Simulation summary

* C18H10Se4 (No. 2): r2SCAN+D3(BJ) formation energy from the elements 0.09 eV atom⁻¹